DFT results

Within DFT (r2SCAN), ScWB3 [Cmcm] is found to have a 3d-projected electron count per Sc site in the occupied bands of 2.0, a band center ε_3d − EF of occupied Sc states of -3.08 eV, a 5d-projected electron count per W site in the occupied bands of 4.8, a band center ε_5d − EF of occupied W states of -3.76 eV, a 2p-projected electron count per B site in the occupied bands of 2.5 and a band center ε_2p − EF of occupied B states of -4.56 eV.